When InAlF₆ (R3̄) is calculated with r2SCAN+rVV10, the formation energy per atom is -3.4 eV/atom.

We ran r2SCAN on takedaite (calcium orthoborate) and found that its formation energy per atom is -3.1 eV/atom. Experimentally, it has a formation enthalpy of -3429.1 kJ/mol (298 K).

When CaSn₂Cl₆ (R3̄m) is calculated with r2SCAN+rVV10, the formation energy per atom is -1.7 eV/atom.

When OsIr₂B₂ (I4/mmm) is calculated with r2SCAN, the formation energy per atom is 0.0 eV/atom.

We ran r2SCAN+rVV10 on rock-salt magnesium selenide and found that its formation energy per atom is -1.5 eV/atom. In the lab, it shows a formation enthalpy of -272 kJ/mol, or -1.41 eV/atom (NaCl type (B1), 298 K).

We ran r2SCAN on RbKBi2O6 (R3) and found that its formation energy per atom is -1.3 eV/atom.

We ran PBE on ScNi₄Ga₂ (P4₂/mnm) and found that its formation energy per atom is -0.4 eV/atom.

When HoNiCuSi₂ (P4/nmm) is calculated with r2SCAN, the formation energy per atom is -0.8 eV/atom.

When Y2Rh2Al (C2/c) is calculated with r2SCAN, the formation energy per atom is -0.9 eV/atom.

When BaAcAl₆ (P4/nmm) is calculated with r2SCAN, the formation energy per atom is -0.3 eV/atom.

When Ca₃Ni₈Ag (R3̄m) is calculated with r2SCAN, the formation energy per atom is -0.1 eV/atom.

When Tl₂Zn₃Se₄ (P4̄m2) is calculated with r2SCAN+rVV10, the formation energy per atom is -0.7 eV/atom.

When LiIn(CN₂)₂ (Pbcn) is calculated with r2SCAN, the formation energy per atom is -0.3 eV/atom.

We ran LDA on Er2NiSn6 (Cmmm) and found that its formation energy per atom is -0.5 eV/atom.

When CdSb₂O₄ (Pbcn) is calculated with r2SCAN+D4, the formation energy per atom is -1.4 eV/atom.

When inverse perovskite LiSrH3 (Pm-3m) is calculated with r2SCAN+rVV10, the formation energy per atom is -0.6 eV/atom.